Calculated properties

At the HSE06 on r²SCAN geometries level, Ta on Si's site at the perfect 60° dislocation in Si (space group Fd-3m) (Burgers vector 1/2⟨110⟩, line along ⟨110⟩, glide plane (111), core structure: glide set, with a 5/7 ring and its core atoms paired along the line, one defect per 15.4 Å of line) (remark: not checked against measurements) shows a ground-state charge of the core-segregated defect with E_F at the middle of the band gap of 1 e, an equilibrium charge state q in the bulk for E_F = E_VBM + E_g/2 of 0.00 e, a +1/0 charge-state transition energy at the dislocation core, referenced to the bulk valence band edge of 0.69 eV, a Fermi level above the bulk VBM at which the defect in the bulk changes between charge states +1 and 0 of 0.36 eV and a Fermi level above the bulk VBM at which the defect in the bulk changes between charge states 0 and -1 of 0.81 eV.